| Compound | Space group | Functional | Remark | Result |
|---|---|---|---|---|
| Ba3SrN4Cl2 | P1, no. 1 | DFT (r2SCAN) | - | density of electronic states g(E) within roughly 0.2 eV on either side of the Fermi level 0.442 states/eV per atom |
| CaIr2SiGe | I4mm, no. 107 | MS1 | - | density of electronic states g(E) within roughly 0.2 eV on either side of the Fermi level 0.262 states/eV per atom |
| AgCo7 | P4/mmm | DFT (r2SCAN) | doubtful: two programs disagree under PBEsol | density of electronic states g(E) within roughly 0.2 eV on either side of the Fermi level 0.714 states/eV per atom; spin polarization near EF -66.67 % |
| PdAuAgSn2 | P3m1, no. 156 | BEEF-vdW | - | density of electronic states g(E) within roughly 0.2 eV on either side of the Fermi level 0.349 states/eV per atom |